First-principles data

Calculations on selenium replacing nitrogen in Zr₂N (P4₂/mnm) (1 in 8) with MACE-MPA-0 (machine-learned potential) yield a substitution energy E_sub of 3.13 eV.

With PET-OMat-S (machine-learned potential), we obtain for gold replacing cobalt in CaF2-type CoSi₂ (1 in 8) a substitution energy E_sub of 1.73 eV.

Calculations on F substituting for C in Nb4WCN4 (P3m1) (1 in 4) with PET-MAD-S 1.6 (machine-learned potential) yield a substitution energy E_sub of -1.12 eV.

Calculations on nitrogen replacing oxygen in rock-salt ZnO (1 in 16) with AM05 (remark: doubtful: it includes the strain energy of another functional's geometry) yield a substitution energy E_sub of 4.25 eV.

Calculations on tantalum replacing molybdenum (site 2 of 2) in ordered W₀.₅Mo₀.₅TeS₀.₅Se₀.₅ (P1) (1 in 4) with SevenNet-0+D3(BJ) (machine-learned potential) yield a substitution energy E_sub of -0.59 eV.

Calculations on phosphorus replacing oxygen (next to 1 Ti) in ordered Hf₀.₅Ti₀.₅O₂ (P2₁/m) (1 in 32) with revPBE (remark: doubtful: it includes the strain energy of another functional's geometry) yield a substitution energy E_sub of 6.04 eV.

With DFT-PBE, we obtain for sulfur replacing bromine in CsBr (I4/mmm) (under -1.5% of biaxial strain in the (001) plane, 1 in 16) a substitution energy E_sub of 3.14 eV.

With DFT-PBEsol, we obtain for sulfur replacing selenium in Cu₃TaSe₄ (P4̄3m) (1 in 16) a substitution energy E_sub of -0.32 eV.

Calculations on nitrogen replacing carbon (site 4 of 4) in ordered Ge₀.₅SiSn₀.₅C (P3m1) (1 in 12) with DFT-r2SCAN yield a substitution energy E_sub of -0.05 eV.

With DFT-r2SCAN, we obtain for mercury replacing cadmium in Li₂CdPb (Fm3̄m) (1 in 8) a substitution energy E_sub of -0.19 eV.

Calculations on indium replacing gallium in α-GaN (1 in 18) with DFT-PBE yield a substitution energy E_sub of 1.49 eV.

Calculations on tin replacing aluminum (10-fold site) in RuCuAl₄ (R3̄m) (1 in 16) with DFT-PBE (remark: doubtful: it includes the strain energy of another functional's geometry) yield a substitution energy E_sub of 0.81 eV.

With DFT-r2SCAN, we obtain for zinc replacing indium in ordered In₀.₅Ga₀.₅Sb (P3m1) (1 in 9) a substitution energy E_sub of 0.33 eV.

Calculations on In substituting for Cd (site 4 of 4) in Cd2HgTe3 (Pm) (1 in 8) with rev-vdW-DF2 (remark: doubtful: it includes the strain energy of another functional's geometry) yield a substitution energy E_sub of 0.57 eV.

Calculations on silver replacing platinum in half-Heusler YPtBi (1 in 8) with LAK (remark: doubtful) yield a substitution energy E_sub of 2.47 eV.

With optB88-vdW, we obtain for germanium replacing boron in cristobalite-type BPO₄ (I4̄) (1 in 5) (remark: doubtful: it includes the strain energy of another functional's geometry) a substitution energy E_sub of 5.38 eV.